Computed values

We ran DFT (PBEsol) on F at the (11-24)[1-100] symmetric tilt grain boundary of hcp Ru (areal solute density 1/0.65 nm⁻²) (remark: the same calculation in r2SCAN missed its lab check) and found that its solute segregation energy to the lowest-energy site from a substitutional site in bulk Ru (negative if bound) is -1.96 eV.